Relaxed structures from a DFT study of interstitial H near the interface of amorphous HfO2 on monolayer MoS2

They can include metastable forms and reference structures, such as a clean host or a free molecule. Learned potentials proposed many of the starting structures, and made any amorphous part.

A periodic cell (H9Hf46Mo16O96S32, charge +1), relaxed in r2SCAN+rVV10:
199
Lattice="12.6898 0 0 0 10.9897 0 0 0 19.6023" pbc="T T T"
S 7.62 1.272 1.538
S 6.03 4.017 1.54
S 9.238 4.012 1.539
S 7.627 6.779 1.527
S 10.824 6.769 1.518
S 12.416 9.532 1.546
S 1.287 1.26 1.627
S 4.442 1.272 1.579
S 10.823 1.279 1.581
S 2.865 4.008 1.588
S 12.419 4.01 1.561
S 1.305 6.774 1.551
S 4.437 6.783 1.573
S 2.888 9.533 1.571
S 6.036 9.526 1.578
S 9.225 9.543 1.574
Mo 12.39 0.343 3.147
Mo 6.043 0.365 3.125
Mo 9.208 0.376 3.113
Mo 4.464 3.105 3.13
Mo 7.632 3.112 3.084
Mo 10.818 3.122 3.12
Mo 2.877 5.851 3.127
Mo 6.051 5.856 3.092
Mo 9.221 5.86 3.071
Mo 12.404 5.857 3.096
Mo 1.3 8.599 3.111
Mo 4.463 8.604 3.134
Mo 7.627 8.598 3.102
Mo 10.829 8.595 3.083
Mo 2.878 0.353 3.158
Mo 1.291 3.104 3.161
S 9.211 4.045 4.647
S 7.643 6.767 4.641
S 10.796 6.763 4.629
S 9.229 9.494 4.622
S 1.27 1.256 4.709
S 4.47 1.279 4.701
S 7.624 1.298 4.668
S 10.779 1.288 4.676
S 2.895 4.031 4.703
S 6.067 4.034 4.654
S 12.39 4.054 4.68
S 1.292 6.768 4.674
S 4.481 6.761 4.672
S 2.876 9.497 4.697
S 6.06 9.515 4.688
S 12.401 9.483 4.659
H 8.989 10.145 6.681
H 11.216 7.484 7.003
H 8.999 3.442 7.136
O 2.47 2.099 7.21
O 12.038 2.619 7.323
O 11.884 10.714 7.259
O 9.13 10.828 7.347
H 6.259 5.473 7.408
O 12.106 7.565 7.37
Hf 10.7 1.237 7.532
O 6.67 6.348 7.529
O 1.567 4.813 7.596
O 3.611 6.673 7.613
O 5.302 3.93 7.771
O 4.286 9.853 7.793
O 8.927 2.858 7.912
O 1.884 9.837 7.951
O 5.15 1.143 8.241
Hf 3.08 0.576 8.3
Hf 1.013 2.905 8.323
Hf 3.569 4.779 8.255
O 11.006 5.035 8.328
Hf 12.64 9.343 8.399
O 7.546 9.022 8.457
Hf 6.57 2.642 8.63
Hf 0.086 5.876 8.552
Hf 3.232 8.28 8.61
Hf 5.959 10.259 8.821
O 1.278 7.567 9.049
O 7.476 0.723 9.235
Hf 7.184 7.089 9.229
O 1.02 1.161 9.277
O 10.444 0.759 9.433
O 9.098 6.482 9.399
O 10.687 8.895 9.403
Hf 9.077 10.107 9.393
O 7.457 4.456 9.533
O 5.278 8.142 9.546
O 2.96 3.248 9.57
Hf 9.59 4.452 9.584
O 0.578 4.305 9.897
O 3.672 5.609 10.141
O 3.148 0.236 10.307
O 12.183 6.589 10.437
O 0.428 9.755 10.353
O 5.93 2.593 10.498
O 11.105 3.239 10.561
O 3.042 8.355 10.746
O 8.422 8.585 10.836
O 5.767 10.615 10.761
Hf 10.199 7.402 10.913
O 8.531 2.707 11.004
O 6.481 6.275 11.062
Hf 1.156 0.578 11.167
Hf 0.872 7.985 11.164
Hf 10.274 1.624 11.293
Hf 4.606 7.03 11.264
O 8.845 10.985 11.302
Hf 7.07 1.113 11.4
Hf 2.917 4.055 11.423
O 10.245 5.389 11.362
Hf 6.825 4.221 11.524
Hf 12.184 4.715 11.613
Hf 4.015 10.233 11.837
O 1.481 5.494 11.966
O 1.768 2.361 12.085
O 11.638 8.306 12.107
O 12.025 0.822 12.166
O 4.865 4.289 12.257
O 5.218 8.649 12.484
O 2.054 10.299 12.478
Hf 8.234 9.353 12.74
O 4.519 0.673 13.036
O 6.837 2.493 13.031
O 8.192 4.741 13.002
O 9.273 7.449 12.976
O 1.512 7.943 13.033
O 3.75 6.583 13.091
O 7.117 10.938 13.167
O 9.81 1.776 13.294
O 12.323 3.665 13.389
O 9.942 9.894 13.483
O 2.769 4.093 13.683
O 12.197 6.226 13.714
Hf 1.788 6.137 13.976
Hf 11.037 8.032 14.024
Hf 11.198 0.412 14.071
Hf 1.318 2.66 14.13
O 6.05 6.007 14.139
Hf 8.503 3.08 14.229
Hf 5.001 7.766 14.315
Hf 5.878 0.944 14.428
Hf 4.648 4.536 14.409
Hf 8.079 6.347 14.381
O 7.188 8.368 14.39
Hf 1.594 9.52 14.368
O 12.251 9.675 14.514
O 1.718 0.609 14.644
O 3.529 9.11 14.836
O 4.78 2.571 15.123
Hf 11.62 4.877 15.211
O 10.06 6.28 15.15
O 12.428 1.786 15.34
O 10.195 3.396 15.427
O 0.972 4.663 15.365
O 3.478 5.967 15.422
O 1.232 7.586 15.383
O 7.519 1.846 15.529
O 7.874 4.6 15.483
O 5.699 10.345 15.641
O 10.172 0.535 15.756
O 9.987 8.764 15.859
O 2.228 2.659 16.103
O 5.246 7.821 16.356
O 5.355 4.622 16.517
O 7.89 6.992 16.478
Hf 7.075 8.929 16.547
O 1.608 9.76 16.62
Hf 1.274 0.774 16.686
O 12.001 6.368 16.718
Hf 3.915 9.593 16.817
Hf 10.985 2.136 16.889
Hf 4.215 2.506 17.074
Hf 10.199 7.172 17.124
O 8.093 10.536 17.114
O 3.374 0.571 17.189
O 12.006 3.82 17.286
Hf 1.323 4.105 17.327
Hf 7.244 5.107 17.306
Hf 0.867 7.786 17.267
Hf 10.283 10.239 17.34
Hf 3.906 6.116 17.401
O 12.077 0.428 17.528
Hf 7.667 1.551 17.498
O 1.748 5.996 17.844
O 3.06 8.02 17.778
O 11.683 8.616 17.83
O 5.749 1.624 17.952
O 3.365 4.122 17.98
O 7.874 3.44 18.064
O 5.66 9.47 18.117
O 9.666 1.27 18.161
O 9.207 5.689 18.211
O 1.296 2.209 18.324
O 9.062 8.583 18.278
O 5.747 6.138 18.509
H 5.848 10.307 18.564
H 9.584 4.937 18.682
H 0.798 1.97 19.114
H 5.939 6.896 19.074
H 8.964 8.498 19.233

A periodic cell (H9Hf46Mo16O96S32, net moment 1 μB), relaxed in r2SCAN+rVV10:
199
Lattice="12.6898 0 0 0 10.9897 0 0 0 19.6023" pbc="T T T"
S 1.397 1.431 1.549
S 7.708 1.432 1.509
S 10.919 1.438 1.539
S 6.127 4.17 1.542
S 9.329 4.153 1.521
S 12.511 4.159 1.532
S 1.404 6.921 1.523
S 7.712 6.918 1.498
S 10.918 6.898 1.478
S 2.99 9.696 1.535
S 6.129 9.695 1.547
S 9.324 9.696 1.502
S 12.524 9.681 1.483
S 4.543 1.442 1.558
S 2.973 4.173 1.619
S 4.535 6.95 1.568
Mo 9.312 6.006 3.04
Mo 10.931 8.743 3.014
Mo 7.722 8.751 3.049
Mo 2.966 0.52 3.115
Mo 6.139 0.523 3.097
Mo 9.302 0.524 3.059
Mo 12.496 0.494 3.078
Mo 1.374 3.245 3.128
Mo 4.572 3.257 3.13
Mo 7.729 3.262 3.068
Mo 10.91 3.269 3.092
Mo 2.973 6.027 3.118
Mo 6.142 6.013 3.082
Mo 12.5 6.004 3.064
Mo 1.396 8.754 3.063
Mo 4.561 8.773 3.106
S 7.731 1.44 4.634
S 10.877 1.414 4.631
S 6.173 4.192 4.647
S 9.312 4.193 4.623
S 1.377 6.935 4.642
S 7.745 6.933 4.606
S 10.889 6.926 4.573
S 9.338 9.639 4.551
S 12.494 9.637 4.59
S 6.169 9.673 4.649
S 1.354 1.401 4.653
S 4.562 1.423 4.675
S 2.982 4.185 4.683
S 12.48 4.199 4.65
S 4.578 6.937 4.656
S 2.962 9.665 4.652
H 8.993 10.105 6.644
H 11.322 7.435 6.859
H 8.974 3.394 7.122
O 2.47 2.042 7.227
O 12.029 2.572 7.342
O 11.877 10.661 7.265
O 9.12 10.765 7.339
H 6.263 5.419 7.377
O 12.147 7.509 7.358
Hf 10.691 1.187 7.499
O 6.667 6.29 7.531
O 1.555 4.752 7.602
O 3.607 6.61 7.609
O 5.298 3.861 7.764
O 4.278 9.78 7.813
O 8.908 2.814 7.902
O 1.878 9.767 7.965
O 5.142 1.076 8.241
Hf 3.562 4.714 8.229
Hf 3.073 0.508 8.301
Hf 1.008 2.843 8.33
O 11.003 4.972 8.345
Hf 12.633 9.285 8.394
Hf 0.079 5.818 8.548
O 7.535 8.953 8.467
Hf 6.56 2.58 8.624
Hf 3.226 8.204 8.624
Hf 5.955 10.197 8.819
O 1.274 7.496 9.071
O 7.472 0.66 9.229
Hf 7.17 7.018 9.237
O 1.009 1.099 9.284
O 10.427 0.712 9.41
O 9.084 6.411 9.401
O 10.681 8.83 9.399
Hf 9.077 10.042 9.376
O 7.437 4.398 9.542
O 2.966 3.188 9.564
Hf 9.574 4.381 9.584
O 5.263 8.06 9.563
O 0.596 4.248 9.914
O 3.652 5.558 10.125
O 3.134 0.179 10.308
O 12.156 6.529 10.432
O 0.415 9.691 10.357
O 5.924 2.524 10.497
O 11.103 3.177 10.554
O 3.032 8.292 10.768
O 8.416 8.516 10.835
O 5.756 10.56 10.755
Hf 10.181 7.332 10.916
O 8.534 2.643 10.988
O 6.473 6.21 11.084
Hf 1.133 0.512 11.174
Hf 0.846 7.918 11.169
Hf 10.283 1.552 11.285
Hf 4.591 6.946 11.28
O 8.852 10.91 11.293
Hf 7.08 1.046 11.39
Hf 2.878 4.007 11.398
O 10.22 5.318 11.368
Hf 6.81 4.147 11.529
Hf 12.164 4.661 11.608
Hf 4 10.163 11.822
O 1.467 5.464 11.959
O 1.743 2.307 12.076
O 11.604 8.252 12.111
O 12.014 0.754 12.184
O 4.84 4.262 12.248
O 5.229 8.589 12.466
O 2.046 10.255 12.489
Hf 8.232 9.274 12.739
O 6.826 2.409 13.017
O 8.158 4.669 13.024
O 9.25 7.377 12.988
O 1.477 7.899 13.037
O 4.507 0.577 13.052
O 3.731 6.566 13.134
O 7.111 10.856 13.151
O 9.774 1.684 13.275
O 12.275 3.583 13.355
O 9.919 9.827 13.513
O 2.75 4.035 13.654
O 12.168 6.168 13.671
Hf 1.753 6.086 13.976
Hf 11.028 7.95 14.04
Hf 11.146 0.358 14.114
Hf 1.305 2.606 14.119
O 5.989 5.95 14.198
Hf 8.506 3 14.256
Hf 5.008 7.757 14.306
Hf 5.887 0.844 14.418
Hf 4.609 4.455 14.414
Hf 8.031 6.27 14.392
O 7.167 8.297 14.4
Hf 1.577 9.473 14.374
O 12.233 9.603 14.523
O 1.725 0.571 14.666
O 3.523 9.077 14.835
O 4.786 2.477 15.089
O 9.983 6.168 15.146
Hf 11.531 4.77 15.151
O 12.439 1.762 15.337
O 0.902 4.563 15.297
O 10.157 3.256 15.445
O 1.321 7.541 15.387
O 7.515 1.754 15.512
O 7.77 4.504 15.498
O 3.396 5.804 15.456
O 5.678 10.232 15.634
O 10.175 0.524 15.804
O 9.945 8.685 15.868
O 2.284 2.666 16.124
O 5.163 7.717 16.377
O 11.996 6.482 16.495
O 7.821 6.908 16.476
O 5.215 4.467 16.6
Hf 7.061 8.859 16.599
O 1.615 9.698 16.626
Hf 1.264 0.743 16.703
Hf 3.874 9.555 16.82
Hf 11.205 2.066 17.027
Hf 4.278 2.419 17.046
O 11.811 4.061 17.138
Hf 10.171 7.092 17.117
O 8.072 10.481 17.113
O 3.338 0.54 17.252
Hf 1.158 4.017 17.256
Hf 7.186 5.029 17.324
Hf 0.816 7.736 17.255
Hf 10.267 10.161 17.348
O 12.07 0.126 17.393
Hf 3.86 6.174 17.364
Hf 7.76 1.509 17.476
O 5.797 1.495 17.848
O 1.733 5.908 17.813
O 3.026 7.99 17.811
O 11.612 8.479 17.91
O 0.54 2.225 17.993
O 7.791 3.387 18.119
O 5.627 9.392 18.115
O 9.733 1.236 18.179
O 3.25 3.877 18.221
O 9.144 5.617 18.189
O 8.958 8.491 18.246
O 5.654 6.028 18.507
H 5.834 10.208 18.593
H 9.512 4.883 18.697
H 3.231 3.917 19.204
H 5.833 6.68 19.198
H 8.842 8.357 19.194

A periodic cell (H9Hf46Mo16O96S32, charge -1), relaxed in r2SCAN+rVV10:
199
Lattice="12.6898 0 0 0 10.9897 0 0 0 19.6023" pbc="T T T"
H 11.403 4.763 0.359
S 12.366 4.218 1.247
S 10.898 6.902 1.444
S 7.707 1.404 1.497
S 10.943 1.388 1.518
S 6.11 4.14 1.531
S 9.303 4.134 1.485
S 1.433 6.885 1.496
S 7.703 6.9 1.483
S 2.995 9.662 1.534
S 6.133 9.662 1.544
S 9.328 9.676 1.491
S 12.535 9.657 1.48
S 1.405 1.443 1.585
S 4.538 1.41 1.575
S 2.928 4.105 1.617
S 4.533 6.902 1.567
Mo 9.312 0.504 3.046
Mo 10.936 3.268 3.008
Mo 9.311 5.984 3.013
Mo 12.485 5.951 2.981
Mo 7.735 8.727 3.046
Mo 10.931 8.723 3.009
Mo 2.972 0.472 3.134
Mo 6.149 0.49 3.1
Mo 12.519 0.461 3.088
Mo 4.569 3.234 3.141
Mo 7.727 3.235 3.058
Mo 2.98 5.958 3.117
Mo 6.151 5.982 3.078
Mo 1.399 8.71 3.054
Mo 4.569 8.73 3.105
Mo 1.42 3.195 3.255
S 10.909 6.879 4.541
S 7.747 1.416 4.628
S 10.891 1.409 4.611
S 6.188 4.162 4.649
S 9.344 4.161 4.585
S 12.466 4.185 4.617
S 1.362 6.876 4.611
S 7.76 6.902 4.601
S 9.348 9.625 4.55
S 12.502 9.592 4.592
S 1.366 1.326 4.703
S 4.574 1.387 4.684
S 3.021 4.163 4.737
S 4.58 6.893 4.653
S 2.965 9.603 4.657
S 6.177 9.636 4.651
H 8.987 10.103 6.649
H 11.312 7.431 6.854
H 8.975 3.4 7.129
O 2.484 2.057 7.245
O 12.035 2.569 7.35
O 11.876 10.66 7.266
O 9.118 10.767 7.338
H 6.264 5.423 7.393
O 12.134 7.508 7.357
Hf 10.692 1.188 7.496
O 6.671 6.294 7.54
O 1.552 4.754 7.607
O 3.611 6.607 7.618
O 5.301 3.861 7.776
O 4.278 9.781 7.814
O 8.905 2.813 7.903
O 1.877 9.768 7.964
Hf 3.56 4.708 8.234
Hf 3.072 0.508 8.308
O 5.141 1.077 8.253
Hf 1.01 2.846 8.344
O 10.989 4.973 8.345
Hf 12.632 9.281 8.395
Hf 0.068 5.814 8.55
O 7.533 8.959 8.468
Hf 6.564 2.58 8.636
Hf 3.226 8.205 8.626
Hf 5.951 10.197 8.833
O 1.27 7.496 9.06
O 7.47 0.66 9.232
Hf 7.17 7.026 9.248
O 1.017 1.096 9.289
O 10.424 0.72 9.408
O 9.082 6.418 9.413
O 10.679 8.839 9.403
Hf 9.073 10.051 9.381
O 7.439 4.399 9.548
O 2.956 3.192 9.576
Hf 9.574 4.385 9.598
O 5.265 8.07 9.567
O 0.572 4.251 9.908
O 3.665 5.551 10.13
O 3.143 0.168 10.311
O 12.156 6.536 10.431
O 0.415 9.69 10.354
O 5.923 2.526 10.505
O 11.097 3.183 10.571
O 3.029 8.282 10.761
O 8.412 8.528 10.837
O 5.765 10.559 10.769
Hf 10.182 7.343 10.926
O 8.532 2.642 10.989
O 6.471 6.216 11.088
Hf 1.14 0.507 11.182
Hf 0.849 7.917 11.169
Hf 10.285 1.553 11.295
Hf 4.586 6.949 11.291
O 8.85 10.919 11.297
Hf 7.079 1.054 11.409
Hf 2.894 4.002 11.419
O 10.224 5.329 11.372
Hf 6.81 4.152 11.54
Hf 12.167 4.669 11.625
Hf 4.009 10.171 11.844
O 1.476 5.45 11.954
O 1.758 2.296 12.08
O 11.612 8.251 12.119
O 12.018 0.749 12.182
O 4.844 4.258 12.255
O 5.214 8.589 12.475
O 2.048 10.237 12.484
Hf 8.232 9.289 12.748
O 4.513 0.604 13.043
O 6.831 2.428 13.022
O 8.169 4.672 13.015
O 9.254 7.386 12.978
O 1.482 7.884 13.031
O 3.729 6.548 13.135
O 7.115 10.877 13.171
O 9.783 1.689 13.28
O 12.287 3.579 13.357
O 9.928 9.826 13.506
O 12.172 6.151 13.649
O 2.751 4.027 13.666
Hf 1.761 6.072 13.986
Hf 11.154 0.354 14.125
Hf 1.3 2.592 14.129
Hf 11.033 7.938 14.051
O 6 5.952 14.176
Hf 8.514 3.012 14.268
Hf 5.008 7.749 14.326
Hf 5.876 0.881 14.44
Hf 4.612 4.47 14.429
Hf 8.035 6.282 14.378
O 7.168 8.313 14.382
Hf 1.58 9.45 14.378
O 12.23 9.586 14.538
O 1.688 0.536 14.655
O 3.533 9.091 14.83
O 4.762 2.501 15.11
O 9.978 6.167 15.122
Hf 11.547 4.778 15.168
O 12.421 1.755 15.328
O 0.916 4.561 15.319
O 10.167 3.268 15.445
O 1.334 7.531 15.376
O 7.504 1.787 15.526
O 7.791 4.524 15.491
O 3.413 5.828 15.465
O 5.687 10.291 15.65
O 10.158 0.531 15.795
O 9.903 8.708 15.862
O 2.24 2.591 16.094
O 11.965 6.544 16.413
O 5.227 7.795 16.354
O 7.831 6.923 16.454
O 5.266 4.501 16.572
Hf 7.064 8.885 16.588
O 1.618 9.672 16.636
Hf 1.258 0.715 16.703
Hf 3.878 9.51 16.84
Hf 11.202 2.083 17.024
Hf 4.212 2.461 17.078
Hf 10.145 7.112 17.099
O 8.056 10.528 17.138
O 11.81 4.082 17.151
Hf 0.8 7.729 17.246
O 3.322 0.527 17.274
Hf 1.206 3.978 17.289
Hf 7.181 5.064 17.313
Hf 10.234 10.184 17.347
O 12.049 0.115 17.383
Hf 3.782 5.988 17.44
Hf 7.723 1.548 17.499
O 1.602 5.922 17.832
O 3.042 7.911 17.785
O 5.776 1.569 17.892
O 11.573 8.469 17.918
O 0.517 2.203 17.991
O 3.228 3.998 18.03
O 7.812 3.431 18.119
O 5.63 9.432 18.129
O 9.726 1.267 18.175
O 9.135 5.658 18.202
O 8.909 8.506 18.227
O 5.652 6.067 18.49
H 5.821 10.282 18.553
H 9.501 4.905 18.682
H 5.804 6.781 19.122
H 8.778 8.354 19.17

A periodic cell (H9Hf46Mo16O96S32, charge -1), relaxed in r2SCAN+rVV10:
199
Lattice="12.6898 0 0 0 10.9897 0 0 0 19.6023" pbc="T T T"
H 0.568 7.571 0.28
S 1.49 6.985 1.274
S 11.069 6.907 1.417
S 0.001 9.693 1.426
S 1.586 1.44 1.511
S 4.717 1.45 1.55
S 7.868 1.437 1.485
S 11.089 1.44 1.481
S 0.019 4.146 1.475
S 9.489 4.159 1.481
S 7.859 6.921 1.49
S 3.191 9.684 1.504
S 6.297 9.68 1.54
S 9.484 9.7 1.454
S 3.164 4.223 1.606
S 6.286 4.182 1.553
S 4.674 6.919 1.615
Mo 9.484 0.525 3.018
Mo 12.667 0.505 3.034
Mo 11.088 3.272 3.037
Mo 0.008 6.03 2.964
Mo 9.483 6.009 3.01
Mo 1.56 8.721 2.98
Mo 7.909 8.758 3.04
Mo 11.097 8.754 2.961
Mo 3.136 0.508 3.087
Mo 6.316 0.518 3.087
Mo 1.577 3.255 3.098
Mo 4.736 3.255 3.139
Mo 7.908 3.264 3.052
Mo 6.325 6.017 3.11
Mo 4.742 8.754 3.115
Mo 3.172 5.994 3.236
S 11.093 6.925 4.508
S 12.678 9.629 4.535
S 9.534 9.652 4.528
S 1.522 1.397 4.615
S 7.921 1.437 4.61
S 11.056 1.425 4.586
S 9.508 4.194 4.591
S 12.658 4.215 4.587
S 1.518 6.943 4.612
S 7.948 6.939 4.612
S 3.11 9.648 4.62
S 6.351 9.674 4.647
S 4.727 1.401 4.667
S 3.149 4.139 4.729
S 6.358 4.175 4.655
S 4.781 6.944 4.711
H 8.971 10.082 6.652
H 11.287 7.422 6.852
H 8.943 3.389 7.136
O 2.424 2.023 7.246
O 11.829 10.634 7.256
O 9.073 10.758 7.331
O 11.989 2.56 7.362
H 6.23 5.417 7.382
O 12.098 7.491 7.374
Hf 10.657 1.169 7.509
O 6.639 6.286 7.534
O 1.508 4.738 7.612
O 3.568 6.599 7.6
O 5.256 3.851 7.765
O 4.231 9.761 7.825
O 8.868 2.8 7.907
O 1.833 9.746 7.971
Hf 3.517 4.705 8.226
Hf 3.023 0.484 8.314
O 5.09 1.062 8.254
Hf 0.971 2.829 8.353
O 10.95 4.957 8.358
Hf 12.589 9.267 8.404
O 7.485 8.95 8.47
Hf 6.512 2.569 8.635
Hf 0.028 5.8 8.563
Hf 3.185 8.18 8.638
Hf 5.902 10.186 8.838
O 1.229 7.477 9.075
O 7.422 0.652 9.23
Hf 7.119 7.017 9.248
O 0.961 1.079 9.298
O 10.386 0.705 9.412
O 9.032 6.405 9.416
O 10.627 8.83 9.405
Hf 9.022 10.04 9.384
O 7.387 4.386 9.547
O 2.917 3.182 9.568
Hf 9.523 4.374 9.605
O 5.214 8.049 9.575
O 0.549 4.238 9.934
O 3.594 5.559 10.115
O 3.089 0.153 10.317
O 12.1 6.525 10.434
O 0.368 9.671 10.363
O 5.869 2.516 10.502
O 11.052 3.174 10.575
O 2.982 8.266 10.78
O 8.359 8.522 10.838
O 5.715 10.55 10.773
Hf 10.127 7.335 10.929
O 8.484 2.634 10.988
O 6.425 6.207 11.087
Hf 1.086 0.491 11.193
Hf 0.801 7.896 11.181
Hf 10.235 1.545 11.3
Hf 4.534 6.919 11.311
O 8.799 10.914 11.296
Hf 7.027 1.048 11.41
Hf 2.808 4.005 11.403
O 10.169 5.319 11.38
Hf 6.748 4.145 11.537
Hf 12.11 4.663 11.635
Hf 3.955 10.149 11.844
O 1.413 5.473 11.96
O 1.697 2.29 12.077
O 11.556 8.237 12.124
O 11.964 0.738 12.191
O 4.772 4.286 12.231
O 5.17 8.575 12.475
O 1.998 10.228 12.496
Hf 8.173 9.282 12.751
O 4.456 0.583 13.046
O 6.765 2.428 13.015
O 8.106 4.667 13.013
O 9.193 7.38 12.978
O 1.416 7.884 13.049
O 3.667 6.555 13.158
O 7.065 10.877 13.173
O 9.728 1.685 13.281
O 12.228 3.575 13.361
O 9.871 9.822 13.503
O 2.686 4.026 13.657
O 12.11 6.147 13.663
Hf 1.698 6.073 14.003
Hf 11.096 0.348 14.134
Hf 1.24 2.588 14.132
Hf 10.969 7.935 14.054
O 5.936 5.952 14.176
Hf 8.453 3.009 14.265
Hf 4.957 7.758 14.337
Hf 5.814 0.87 14.441
Hf 4.545 4.472 14.425
Hf 7.972 6.275 14.379
O 7.113 8.307 14.389
Hf 1.518 9.443 14.393
O 12.165 9.578 14.551
O 1.621 0.529 14.661
O 3.47 9.082 14.844
O 4.698 2.496 15.098
O 9.915 6.165 15.125
Hf 11.483 4.775 15.181
O 12.359 1.754 15.333
O 0.852 4.553 15.323
O 10.103 3.265 15.448
O 1.271 7.525 15.398
O 7.443 1.782 15.518
O 7.728 4.517 15.489
O 3.342 5.808 15.476
O 5.628 10.275 15.646
O 10.093 0.531 15.798
O 9.812 8.707 15.859
O 2.178 2.586 16.093
O 11.893 6.538 16.438
O 5.166 7.785 16.368
O 7.764 6.909 16.456
O 5.204 4.492 16.563
Hf 7.005 8.877 16.603
Hf 1.196 0.71 16.71
O 1.552 9.667 16.652
Hf 3.815 9.5 16.855
Hf 11.142 2.077 17.031
Hf 4.151 2.459 17.069
Hf 10.065 7.113 17.096
O 7.991 10.529 17.14
O 11.749 4.072 17.157
O 3.263 0.523 17.275
Hf 1.143 3.973 17.293
Hf 7.118 5.054 17.315
Hf 0.721 7.729 17.271
O 11.985 0.115 17.386
Hf 3.716 5.981 17.446
Hf 10.165 10.18 17.352
Hf 7.669 1.547 17.49
O 1.542 5.914 17.83
O 2.98 7.904 17.801
O 5.721 1.568 17.88
O 11.473 8.488 17.903
O 0.462 2.196 18.001
O 3.165 3.985 18.032
O 7.765 3.426 18.119
O 5.565 9.446 18.136
O 9.667 1.26 18.183
O 9.077 5.655 18.211
O 8.808 8.499 18.227
O 5.584 6.027 18.499
H 5.754 10.308 18.537
H 9.454 4.892 18.668
H 5.7 6.665 19.215
H 8.658 8.3 19.159
